Calculated properties

r2SCAN+rVV10 predicts that ordered Mg0.75Hg0.25O (110) [Pmn21, No. 31] has a surface energy of 1.34 J/m².
r2SCAN gives ordered Mg1.5Zn0.5Au [P-3m1, No. 164] a net moment of 0.00 μB per atom.